Simulation summary

crystal, symmetry, case, method, remark, result, observed
Al2InGa3N6, C2/m, -, PET-OMat-S (machine-learned potential), -, transverse elastic wave velocity in the polycrystal 4.091 km s⁻¹; θ_D from elastic constants 630.9 K, -
MnAlGe (manganese aluminum germanide), -, "slab cut parallel to the (100) plane, roughly 10 Å in thickness, outermost Mn sites occupied by Na", PBE+rVV10L, -, D(E) averaged from about 0.2 eV below to about 0.2 eV above E_F 0.492 states/eV per atom; spin polarization P close to the Fermi level -6.69 %; largest on-site spin moment 2.458 Bohr magnetons, -
GaAsP₂Se₆, #146, "two-dimensional (2D) nanosheet, 4 monolayers", HSE06@PBE, -, calculated VBM–CBM gap 1.16 eV, -
ordered Ga₀.₁₂₅Al₀.₈₇₅N, #6, "neutral nitrogen vacancy (site 3 of 8), 32-atom host supercell", GGA-PBE, doubtful, total spin magnetic moment of the cell 0.500 Bohr magnetons; largest on-site spin moment 0.029 Bohr magnetons, -
InGaAlP3, P3m1, "(11-20) surface, 7.9 Å film", PBE+D3(BJ), -, IP 5.48 eV, -
In2GaPAs2, Imm2, -, PBE+D3, doubtful: the gap is so narrow that the bands may be inverted, electron effective mass m* 0.02 m_0, -
ordered Ge₀.₉₃₇₅Si₀.₀₆₂₅, #6, "neutral germanium vacancy (site 1 of 15), 32-atom host supercell", GGA-PBEsol, -, mean outward NN displacement Δr around the defect -0.347 Å; largest displacement magnitude among host-lattice atoms 0.447 Å, -
9R-ZnS, R3m, "(11-20) surface, 3.8 Å film", HSE06 hybrid DFT, -, calculated E_g (direct) 4.232 eV, "bulk ZnS (cubic, F-43m): band gap 3.68 eV (298 K)"
ordered In₀.₇₅Ga₀.₂₅Sb, #215, -, DFT-LDA, doubtful, transverse elastic wave velocity in the polycrystal 1.654 km s⁻¹; θ_D from elastic constants 174.1 K, -
ordered Ga₀.₅Al₀.₅N, #156, "(11-20) facet, thickness t = 4.8 Å", GGA-PBE, -, EA 3.92 eV, -
TaWMoP3, P3m1, "neutral P vacancy (next to 3 Mo and 3 Ta), 24-atom cell", r2SCAN meta-GGA, -, D(E) averaged from about 0.4 eV below to about 0.4 eV above E_F 0.491 states/eV per atom, -
Ag₅PS₄Cl₂, #38, "antimony substitutional on sulfur (4-fold site), 1 of 12 replaced", r2SCAN meta-GGA, doubtful: it includes the strain energy of another functional's geometry, substitution energy E_sub 1.72 eV, -
GaS (gallium(II) sulfide), -, two-dimensional (2D) nanosheet, HSE03, -, EA 3.50 eV, -
ordered AlAs₀.₅Sb₀.₅, #160, -, WC, -, hole eff. mass (directional harmonic avg.) 0.208 m_0, -
rock-salt scandium antimonide, -, "(001) facet, thickness t = 11.8 Å", GGA-PBE, -, average distance from each atom to its closest neighbor 2.907 Å; z_max − z_min of the slab's atomic positions 9.143 Å; shortest interatomic contact 2.858 Å, -
GaAl₂N₃, #8, "neutral gallium vacancy (site 1 of 2), 36-atom cell, chemical potentials of the pure elements", MACE-MPA-0+D3(BJ) (machine-learned potential), -, ΔE_f 6.81 eV, -
CaLa₃In₄, #107, -, GGA-PBEsol, -, volume 28.7 A^3/atom, -
SiO₂ (silica), #9, "(010) facet, thickness t = 12.8 Å", DFT-LDA, -, average distance from each atom to its closest neighbor 1.584 Å; z_max − z_min of the slab's atomic positions 11.36 Å; shortest interatomic contact 1.534 Å, -
red mercuric iodide, -, -, r2SCAN+D3(BJ), -, a-axis length 4.421 Å; length of lattice vector c 12.56 Å; ρ 6.145 g/cm3; average distance from each atom to its closest neighbor 2.828 Å; average interlayer distance d 6.283 Å, "a = 4.36, c = 12.36 Å (red, HgI2 type (C13)), density 6.36 g/cm³ (α)"
Zn₃SSeTe, #156, "(11-20) facet, thickness t = 4.1 Å", GGA-PBE, -, surface energy σ 0.18 J/m2, -
ordered Hf₀.₅Zr₀.₅O₂, #59, "(100) facet, thickness t = 3.6 Å", MACE-MPA-0 (machine-learned potential), -, surface energy σ 0.82 J/m2, -
hexagonal close-packed ruthenium, -, -, WC, -, D(E) averaged from about 0.2 eV below to about 0.2 eV above E_F 0.785 states/eV per atom, -
GeSi5N8, R-3m, "O substituting for N (next to 4 Si), 1 in 16", GGA-PBE, doubtful: it includes the strain energy of another functional's geometry, substitution energy E_sub -0.37 eV, -
GaSe (gallium selenide), -, "neutral selenium-on-gallium antisite defect in a sheet, 64-atom supercell, Ga-rich conditions", GGA-PBE, -, ΔE_f 3.78 eV, -